Calculated properties

MnP-type PdGe, (001) slab, film thickness 6.3 Å by GGA-PBE → density of states within about 0.2 eV of the Fermi level 0.519 states/eV per atom
Au3Cd2 [C2/m], (001) surface, 4.7 Å film by GGA-PBE (remark: doubtful: the k-mesh, or the interpolation on it, may be too coarse) → density of states within about 0.2 eV of the Fermi level 0.263 states/eV per atom
tetragonal WSi2 [I4/mmm], (100) slab, film thickness 9.7 Å by optB88-vdW → density of states within about 0.2 eV of the Fermi level 0.549 states/eV per atom
ZrTaC2 [P4/mmm], (110) surface, 4.6 Å film by PW91 → density of states within about 0.2 eV of the Fermi level 0.313 states/eV per atom
VWN2 [Imm2], (100) slab, film thickness 9.8 Å by r²SCAN → density of states within about 0.2 eV of the Fermi level 0.417 states/eV per atom
2H-NbS2 [P63/mmc], nanosheet, number of layers: 4 by r2SCAN+D3(BJ) → density of states within about 0.2 eV of the Fermi level 0.896 states/eV per atom
1T-CoTe2, nanosheet, number of layers: 1 by PBE+D2 → density of states within about 0.2 eV of the Fermi level 0.645 states/eV per atom
Fe2CoPd [P4/mmm], (110) slab, film thickness 7.8 Å by GGA-PBE → density of states within about 0.2 eV of the Fermi level 0.893 states/eV per atom, largest spin moment on one atom 3.008 μB
InGa [Pm-3m], (110) surface, 7.5 Å film by LDA (VWN) → density of states within about 0.2 eV of the Fermi level 0.469 states/eV per atom
NbW2SiGe5 [Cm], (010) slab, film thickness 9.3 Å by GGA-PBE → density of states within about 0.2 eV of the Fermi level 0.684 states/eV per atom
TiCu [Pnma], (100) slab, film thickness 10.4 Å by r²SCAN → density of states within about 0.2 eV of the Fermi level 1.230 states/eV per atom
YNi2B2C [I4/mmm] by r²SCAN → density of states within about 0.2 eV of the Fermi level 0.458 states/eV per atom
TiSi, film, in (001) orientation,, approx. thickness 10 Å, Pt instead of the outermost Si by AM05 → density of states within about 0.2 eV of the Fermi level 0.936 states/eV per atom, spin polarisation near the Fermi level 1.91 %, largest spin moment on one atom 0.335 μB
TaWGe2Si2 [Amm2] by r²SCAN → density of states within about 0.2 eV of the Fermi level 0.238 states/eV per atom
antifluorite Mg2Pb, (111) slab, film thickness 15.9 Å by GGA-PBE → density of states within about 0.2 eV of the Fermi level 0.090 states/eV per atom
Hf2ZrSe3Te3 [Cm] by r2SCAN+rVV10 → density of states within about 0.2 eV of the Fermi level 0.091 states/eV per atom
CuAl2-type CrSb2 [I4/mcm], (101) slab, film thickness 10.8 Å by GGA-PBE → density of states within about 0.2 eV of the Fermi level 0.768 states/eV per atom, spin polarisation near the Fermi level 7.39 %, largest spin moment on one atom 2.875 μB
YTh3 [Pm-3m] by GGA-PBEsol → density of states within about 0.2 eV of the Fermi level 1.450 states/eV per atom
HfPdAl [F-43m] by GGA-PBEsol → density of states within about 0.2 eV of the Fermi level 1.783 states/eV per atom, mean Fermi velocity 1.521 10⁵ m/s
breithauptite (NiSb), (10-10) slab, film thickness 3.4 Å by r²SCAN → density of states within about 0.2 eV of the Fermi level 1.082 states/eV per atom
HfTaSe4 [P2/m] by PBE+D3(BJ) → density of states within about 0.2 eV of the Fermi level 0.347 states/eV per atom
high-temperature LaIr2Si2 by GGA-PBEsol → density of states within about 0.2 eV of the Fermi level 0.597 states/eV per atom
SrPd2P2 [I4/mmm], (100) slab, film thickness 4.2 Å by GGA-PBEsol (remark: doubtful) → density of states within about 0.2 eV of the Fermi level 0.266 states/eV per atom
PdNiGeSi [P21/m] by GGA-PBEsol → density of states within about 0.2 eV of the Fermi level 0.368 states/eV per atom
TiNbRu2 [Fm-3m], (110) surface, 6.6 Å film by GGA-PBEsol (remark: doubtful) → density of states within about 0.2 eV of the Fermi level 0.684 states/eV per atom
Ga2AsSb [P3m1] by GGA-PBEsol → density of states within about 0.2 eV of the Fermi level 0.031 states/eV per atom
Heusler Co2FeSi, (110) slab, film thickness 5.9 Å by GGA-PBEsol → density of states within about 0.2 eV of the Fermi level 0.761 states/eV per atom, spin polarisation near the Fermi level -23.44 %, largest spin moment on one atom 2.851 μB
CoAgIr [Imm2] by GGA-PBEsol → density of states within about 0.2 eV of the Fermi level 0.904 states/eV per atom, mean Fermi velocity 3.091 10⁵ m/s, spin polarisation near the Fermi level -6.92 %, largest spin moment on one atom 1.588 μB
hcp Pb [P63/mmc], (0001) surface, 11.7 Å film by GGA-PBE → density of states within about 0.2 eV of the Fermi level 0.548 states/eV per atom
B1 ZrN, (001) slab, film thickness 13.7 Å by rVV10 → density of states within about 0.2 eV of the Fermi level 0.311 states/eV per atom
NaCl-type YSb, (001) slab, film thickness 15.3 Å by r2SCAN+rVV10 → density of states within about 0.2 eV of the Fermi level 0.090 states/eV per atom
BaSi [Cmcm], (100) slab, film thickness 9.9 Å by revPBE+D3(BJ) → density of states within about 0.2 eV of the Fermi level 0.724 states/eV per atom